1. Hf2ZrNi2Pd2As4 (Pm): r2SCAN Zr-site V_zz -3.84 ×10²¹ V/m², Zr quadrupolar asymmetry parameter η_Q 0.52, absolute value of the nuclear quadrupole coupling constant of zirconium 16.3 MHz, highest zero-field quadrupole resonance frequency of the Zr nuclei 4.67 MHz
2. monoclinic RbPCl6 (C2/c): r²SCAN+rVV10 electron effective mass m* 3.40 m_e
3. monoclinic PuCa3Na2S6 (C2/m): r2SCAN spin splitting between the valence band edges 0.51 eV, absolute difference between majority- and minority-spin CBM energies 1.18 eV
4. tetragonal Sn2Mg4La (P42/mnm): r2SCAN ε_2 at 3 eV excluding the intraband (Drude) term 15, ε_2 at 5 eV excluding the intraband (Drude) term 4.7
5. tetragonal AlCuS2 (P-4m2): r2SCAN basal-plane hole effective mass 1.1 m_e, hole eff. mass (c direction) 1.3 m_e; vs expt.: AlCuS2 (I-42d): hole mass 1.1 m_e (single crystal, heavy holes, topmost valence band V1, from exciton translation mass 1.0-1.3, exciton reflectivity analysis)
6. trigonal AlFeTeO6 (P-31c): r²SCAN+U Te-site V_zz 3.20 ×10²¹ V/m², Te quadrupolar asymmetry parameter η_Q 0.00, O-site V_zz 10.7 ×10²¹ V/m², O quadrupolar asymmetry parameter η_Q 0.91, absolute value of the nuclear quadrupole coupling constant of oxygen 6.63 MHz, highest zero-field quadrupole resonance frequency of the O nuclei 1.78 MHz
7. tetragonal Pd4Sr2GeAs3 (P-4m2): r2SCAN G-modulus 29.1 GPa, modulus of elasticity in tension 79.1 GPa, Poisson's ratio σ 0.36, density ρ 7.51 g/cm³, bulk modulus 94.2 GPa, A^U 0.26
8. orthorhombic Tb3SbO7 (Cmcm): r2SCAN bulk modulus B_0 174 GPa
9. TiP-type ZrAs (P63/mmc): r2SCAN wavelength of the dip in R(λ) 440 nm, R at the reflectance dip 38 %
10. K4AgPu3Se8 (R-3m): r²SCAN+rVV10 magnetization M 0.81 μ_B/atom
11. monoclinic Co2La10Cs2I17 (C2/m): HSE06 theoretical energy band gap 0.39 eV
12. monoclinic Pd2LaRbH6 (C2/c): r²SCAN shifted to the HSE06 gap b-axis refractive index at 589 nm 2.35, n (λ = 589 nm, E at 43° to a) 2.32, 589 nm refractive index for polarization 18° off the c-axis 3.99